Calculated properties

* Pm-3m ZrRh3(111) on P6/mmm ScB2(0001): r2SCAN+rVV10 work of separation W_sep 5.70 J m-2, shortest interfacial contact distance 2.21 Å, contact potential difference -1.13 eV